Compound & System & Theory & Remark & Result \\
\hline
4H-SiC (P63mc) with O on 1.56% of the Si sites (7.6×10²⁰ cm⁻³) & periodic array of neutral dopants, site beside 4 C (hexagonal), at the undoped r2SCAN lattice, site symmetry m, no spin-orbit coupling & DFT-r2SCAN & not checked against measurements; another form is close in energy, and other methods may prefer it & magnetic moment per dopant 2 μB; magnetic moment on O 0.13 μB; magnetic moment on O's neighbors 0.79 μB \\
BAs (F-43m) at 3.12% O occupancy of the As site (1.1×10²¹ O atoms per cm³) & periodically arranged neutral dopants, cell fixed to the undoped r2SCAN one, site point group mm2, spin-orbit interaction omitted & LAK on r2SCAN geometries & not checked against measurements; another form is close in energy, and other methods may prefer it & magnetic moment per dopant 1 μB; magnetic moment on O 0.03 μB; magnetic moment on O's neighbors 0.41 μB \\
AlAs (F-43m) with O on 3.12% of the As sites (6.8×10²⁰ cm⁻³) & periodic array of neutral dopants, at the undoped r2SCAN lattice, site symmetry 3m, no spin-orbit coupling & HSE06 on r2SCAN geometries & not checked against measurements & magnetic moment per dopant 1 μB; magnetic moment on O 0.05 μB; magnetic moment on O's neighbors 0.16 μB \\
ZnO (P63mc) at a doping level of 1.2×10²¹ cm⁻³ (2.78% substitution of Zn by Tl) & neutral dopants on a regular lattice, r2SCAN cell of the dopant-free crystal, SOC off & TASK on r2SCAN geometries & not checked against measurements; its carriers are neither clearly free nor bound & magnetic moment per dopant 0.94 μB; magnetic moment on Tl 0.26 μB; magnetic moment on Tl's neighbors 0.45 μB \\
SiC (polytype 4H, P63mc) with 7.6×10²⁰ cm⁻³ of Cd impurities at 1.56% occupancy of the C sublattice & periodically repeated neutral dopants, h site coordinated by 4 Si, r2SCAN lattice constants of the pristine host, site symmetry 3m, no SOC & LAK on r2SCAN geometries & not checked against measurements & magnetic moment per dopant 2 μB; magnetic moment on Cd 0.42 μB; magnetic moment on Cd's neighbors 0.45 μB \\
2H-MoTe2 (P63/mmc) with Br on 1.56% of the Te sites (4.1×10²⁰ cm⁻³) & bulk layered crystal, periodic array of neutral dopants, at the undoped r2SCAN+rVV10 lattice, site symmetry 3m, no spin-orbit coupling & LAK on r2SCAN+rVV10 geometries & not checked against measurements; another form is close in energy, and other methods may prefer it & magnetic moment per dopant 0.30 μB; magnetic moment on Br 0.00 μB; magnetic moment on Br's neighbors 0.32 μB \\
Cd-doped cubic BN (F-43m) with 1.56% of the B sites substituted (1.3×10²¹ cm⁻³) & neutral dopants on a regular lattice, r2SCAN cell of the dopant-free crystal, SOC off & HSE06 on r2SCAN geometries & not checked against measurements & magnetic moment per dopant 1 μB; magnetic moment on Cd 0.14 μB; magnetic moment on Cd's neighbors 0.48 μB \\
2H-WSe2 (P63/mmc) with Br on 1% of the Se sites (3.2×10²⁰ cm⁻³) & bulk layered crystal, periodic array of neutral dopants, at the undoped r2SCAN+rVV10 lattice, no spin-orbit coupling & TASK on r2SCAN+rVV10 geometries & not checked against measurements; its carriers are neither clearly free nor bound & magnetic moment per dopant 0.56 μB; magnetic moment on Br 0.01 μB; magnetic moment on Br's neighbors 0.39 μB \\
AlAs (F-43m) with Ge replacing 3.12% of the As atoms (6.8×10²⁰ cm⁻³) & neutral dopants on a regular lattice, r2SCAN cell of the dopant-free crystal, SOC off & LAK on r2SCAN geometries & not checked against measurements & magnetic moment per dopant 0.11 μB; magnetic moment on Ge 0.02 μB; magnetic moment on Ge's neighbors 0.00 μB \\